* rhombohedral ordered Mg₀.₂Zn₀.₈S₀.₈Te₀.₂ (space group R3m): r2SCAN+rVV10 electron effective mass m* 0.19 m_0
* rhombohedral ScLiTe₂ (space group R3̄m): DFT (r2SCAN) electron effective mass m* 0.53 m_0
* triclinic WSc₂Y₄O₁₂ (space group P1): DFT (r2SCAN) (remark: doubtful) electron effective mass m* 4.11 m_0
* orthorhombic BiNO₂F₆ (space group Cmmm): DFT (LDA) electron effective mass m* 0.96 m_0
* orthorhombic GaAl₄P₃Se₃ (space group Pmm2): DFT (PBEsol) electron effective mass m* 0.40 m_0
* tetragonal SnCdNa₂Se₄ (space group I4̄): r2SCAN+D3(BJ)-ATM electron effective mass m* 0.26 m_0
* tetragonal InCu₂BSe₄ (space group I4̄): hybrid DFT (HSE06) electron effective mass m* 0.14 m_0
* SrS2O6 (space group R3): r2SCAN+D3(BJ) electron effective mass m* 0.92 m_0
* SiBiSe3 (space group R-3): r2SCAN+rVV10 electron effective mass m* 0.19 m_0
* B6P (space group R-3m), at 10 GPa: DFT (PBEsol) electron effective mass m* 0.37 m_0
* tetragonal GaLaLi₂O₄ (space group I4̄2m): r2SCAN+D3(BJ)-ATM electron effective mass m* 0.56 m_0
* tetragonal Bi₂Ba₅OSe (space group P4/mmm): AK13 electron effective mass m* 0.53 m_0